{"formula": "gas-phase dissociative ionization e⁻ + Rh(OMe)3 → Rh(OMe)2 + OCH3⁺ (rearranged) + 2 e⁻", "xc": "r2SCAN-D4//ωB97X-D3(BJ)", "remark": "not checked against measurements", "thermodynamic threshold energy at 0 K [eV]": 9.81}
{"formula": "Ga-Zn-O in the amorphous phase (Ga:Zn at. ratio 1:5)", "case": "Zn atom (neighbours O at 1.92, 1.96, 1.97 and 1.99 Å; nearest metal Zn at 2.90 Å), defect-free, quenched sample 1", "xc": "r2SCAN", "remark": "not checked against measurements; a learned potential made the glass", "initial-state ΔBE(Zn 1s) vs. the Zn mean in the defect-free film [eV]": -0.24}
{"formula": "fluorinated rutile SnO2(110), with 9.3 F per nm²", "case": "reaction Sn(hfac)4* → Sn vacancy + Sn(hfac)4(g) at a top Sn atom (originally bonded to 5 O and 1 F), 1.29 nm² cell", "xc": "r2SCAN+rVV10", "remark": "not checked against measurements; a state may be metastable; crowded by its periodic images; sensitive to the slab's thickness; the last uptake includes an O atom's return to its site", "desorption energy of the volatile etch product [eV]": 1.99}
{"formula": "a-SiO2 with a surface Si-CH3 concentration of 4.1 × 10¹⁴ cm⁻²", "case": "etch step (*O)3Si(CH3) + HF(g) + H2O(g) → (*O)3SiF + CH4(g) + H2O(g) (HF replacing CH3, with H2O as the proton's relay), at the Si that starts bonded to O at 1.61, O at 1.64, O at 1.66 and C at 1.84 Å, whose 1.84 Å bond breaks, 1.45 nm² cell", "xc": "HSE06-D3(BJ)//r2SCAN+rVV10 with a ωB97M-V cluster correction", "remark": "r2SCAN+rVV10 missed its lab check on barriers; a lower path may exist; may include the release of crowding strain; one patch of a glass that a learned potential made; one site of one small amorphous model", "forward barrier from the adsorbed state [eV]": 2.56, "saddle-point energy relative to the separated-reactant asymptote [eV]": 1.67, "Ea,rev (from adsorbed products) [eV]": 3.78}
{"formula": "trigonal Te", "sg": "P3121", "case": "interstitial P", "xc": "r2SCAN+rVV10", "remark": "the spin is unsure; a lower state may be missing", "unpaired-electron count n_unp at a net charge of +3": 0.0, "unpaired-electron count n_unp at a net charge of +1": 0.0, "unpaired-electron count n_unp at a net charge of 0": 1, "unpaired-electron count n_unp at a net charge of -1": 0.0, "P local moment for q = 0 (PAW sphere) [Bohr magnetons]": 0.15}
{"formula": "gas-phase dissociation BMe(NH3)⁺ → BMe + NH3⁺", "xc": "ωB97M-V//ωB97X-D3(BJ)", "remark": "not checked against measurements", "D(0 K) [eV]": 4.53}
{"formula": "SiO adsorbate on the Al/Co-terminated CoAl(110) facet", "xc": "rev-vdW-DF2", "closest O(ads)–Al(surf) contact [Å]": 1.90, "closest O(ads)–Co(surf) contact [Å]": 2.11, "closest Si(ads)–Co(surf) contact [Å]": 2.22, "closest Si(ads)–Al(surf) contact [Å]": 2.69, "intramolecular O–Si bond length of the adsorbed species [Å]": 1.70}
{"formula": "Al4Mo", "sg": "No. 8", "xc": "RPBE//rev-vdW-DF2", "harmonic formation enthalpy at 298 K [eV per atom]": -0.240}
{"formula": "underdense amorphous InGaZnO4 of density 5.53 g/cm³", "case": "In atom (neighbours O at 2.05, 2.09, 2.16 and 2.21 Å; nearest metal Ga at 3.13 Å; 2.09 Å from the defect) at an O vacancy (charge +1; the missing O was bonded to 1 In, 1 Ga and 1 Zn; nearest metals Ga at 1.9 Å, In at 2.1 Å, Zn at 2.7 Å, Zn at 2.8 Å and Zn at 3.4 Å)", "xc": "r2SCAN", "remark": "a learned potential made the glass; it may ionize in a larger cell; this form is never the stable one in HSE06", "site-projected s spin magnetisation (PAW sphere) [electrons]": 0.031, "p component of the local spin magnetization in the PAW sphere [electrons]": 0.021, "atomic d spin population ρd within the PAW radius [electrons]": 0.008}
{"formula": "Ir(CH2CHCHCH2)Cp/O3 thermal ALD process for Ir on Ir(111)", "case": "doses: 10 Pa for 2 s then 100 Pa for 10 s, with 5 s purges", "xc": "a mean-field microkinetic model on optB88-vdW//rev-vdW-DF2 (worse than guessing on published processes)", "remark": "this model missed its lab check; the model has no sink for the precursor's carbon, so any that stays limits growth; saturation is unsure, as dense layers rebuild the surface; no growth of Ir, with solid C favoured; that may be false, as this functional puts deposition too far uphill", "net Ir deposition per ALD cycle at 100 °C [atoms/nm²]": 0.00}
{"formula": "gaseous BMe(OH2)", "case": "name: aqua(methyl)boron", "xc": "PBE0-D3(BJ)//ωB97X-D3(BJ)", "remark": "not checked against measurements", "ionization energy without geometry relaxation [eV]": 9.09, "adiabatic ionization energy [eV]": 6.15}
{"formula": "wurtzite GaN with Sr on 8.33% of the cation sites and Ge on 8.33% of the cation sites", "case": "stress-free, one quasi-random Ga40Sr4Ge4N48 cell", "xc": "HSE06", "remark": "not checked against measurements", "longitudinal sound velocity v33^D [km/s]": 7.48}
{"formula": "loss of one F atom from adsorbed AlCl2F to the Al/Rh-terminated RhAl(110) surface, leaving AlCl2* and F*", "xc": "rev-vdW-DF2", "Al-F separation at the saddle point for the dissociating bond [Å]": 3.08, "transition-state imaginary-mode wavenumber with immobile slab atoms, sign dropped [cm^-1]": 65, "net adsorbate charge at the transition state from Bader analysis [e]": -0.47, "ΔZPE‡ (forward) [eV]": -0.03}
{"formula": "isolated neutral Ag–Os atom pair", "case": "lowest electronic state found, relative to the separate atoms", "xc": "scalar-relativistic Hartree-Fock", "remark": "not checked against measurements", "interaction potential at an internuclear distance of 0.9 Å [eV]": 426.3, "interaction potential at an internuclear distance of 1 Å [eV]": 261.7}
{"formula": "reaction Al(CH3CH(CH2)CH3)Cl* → AlCl* + CH3CH(CH2)CH3* on Al-terminated θ-CuAl2(001)", "xc": "r2SCAN+rVV10//rev-vdW-DF2", "remark": "this method puts whole depositions too far uphill", "ΔE_rxn (species adsorbed separately) [eV]": 0.47}
{"formula": "bare molybdenum(110)", "case": "MoO2Cl2 adsorbed on a full inhibitor layer of diethyl sulfide (bound by Et2S → C2H5S* + C2H5*; 2.6 per nm²), 1.54 nm² cell, gas at 10 Pa", "xc": "transition-state theory on optB88-vdW//r2SCAN+rVV10", "remark": "not checked against measurements; the inhibitors move aside, over an unknown barrier; with estimated vibrations", "log10 θ_mol,eq (fractional, non-reactive) at 400 °C": 0.0}
{"formula": "sphalerite-structure Al0.75Sc0.25N:B (4.17 at.% of cations)", "case": "stress-free, one quasi-random Al34Sc12B2N48 cell", "xc": "PBEsol", "remark": "the same calculation in HSE06 missed its lab check", "calculated band gap (counting any defect levels) [eV]": 2.67}
{"formula": "one added water molecule (whole or as two hydroxyls) in amorphous In-Ga-Zn oxide (In:Ga:Zn = 3:2:1)", "case": "at a site beside a void where it rests at charge 0 as two hydroxyls, with O bonded to Ga at 1.85 Å, In at 2.07 Å, and O bonded to Ga at 1.98 Å, In at 2.22 Å, In at 2.53 Å", "xc": "HISS", "remark": "a learned potential made the glass; not checked against measurements, and a related check on crystals missed; one site in one model", "energy change on splitting the molecule into two hydroxyl groups [eV]": -0.68}
{"formula": "Ga-Zn-O in the amorphous phase (Ga:Zn at. ratio 2:1)", "case": "Ga atom (bonded to 4 O; 3.60 Å from the defect) at an O vacancy holding one H (charge -1; as H on metal; the missing O was bonded to 2 Ga and 2 Zn; nearest metals Ga at 1.1 Å, Ga at 1.7 Å, Zn at 2.5 Å, Ga at 3.2 Å and Zn at 3.4 Å)", "xc": "LAK on r2SCAN geometries", "remark": "such values missed their lab check; a learned potential made the glass; metals trap two of the electrons, and in HSE06 such forms are almost never as stable as charge +1; includes a lasting rearrangement of the glass", "⁷¹Ga quadrupolar coupling constant C_Q [MHz]": 20.9}
{"formula": "second intermediate in the aqueous cleavage of the Ge-Ge bond of GeH(OH)2-GeH3 (a cluster model of germanium) by HF", "case": "3 further explicit waters, etchant at 1 mol/L, associative path; at this point: with the bond broken and a new group on the center", "xc": "ωB97M-V/SMD//B3LYP-D4", "partial charge on the central Ge from IAO population analysis [e]": 1.57, "q_IAO(leaving Ge) [e]": -0.32, "Wiberg bond index (WBI) for the new Ge-F bond": 0.61}
{"formula": "FSG (SiOF) with 7 at.% F (modeled as Si36F8O68)", "case": "one HF molecule, at one cell's bottleneck, in a ring of 7 Si and 7 O atoms, centred 2.06 Å from the nearest atom of the undisturbed glass, closest contact H to O 1.77 Å", "xc": "transition-state theory on r2SCAN+rVV10", "remark": "not checked against measurements; the glass is a bond-switching model; may hold only below about 10^4 Pa; uncertain by an order of magnitude or more; a real film may be far more permeable", "base-10 logarithm of the gas permeability of that cell in mol/(m·s·Pa) at 25 °C in the dilute limit": -14.9}
{"formula": "isolated neutral Fe–Y atom pair", "case": "lowest electronic state found, relative to the separate atoms", "xc": "scalar-relativistic PBE0", "remark": "not checked against measurements", "interaction potential at an internuclear distance of 2 Å [eV]": -0.735}
{"formula": "face-centered cubic Co", "case": "lattice vacancy, in the lowest form on its migration path", "xc": "RPBE", "remark": "this method missed its lab check", "triply degenerate eigenvalue of the elastic dipole tensor (> 0 for dilatation of the crystal) [eV]": -4.0}
{"formula": "bare W(110)", "case": "ordered monolayer of the phosphonic acid C12H11O3P (R-PO(OH)2 → RPO3H* + ½ H2, R = biphenyl-4-yl), 4.04 molecules per nm², 2 per cell", "xc": "BEEF-vdW on rev-vdW-DF2 geometries", "remark": "this kind of calculation missed its lab check; such changes were mostly too negative", "work function shift relative to the uncoated surface [eV]": -2.69}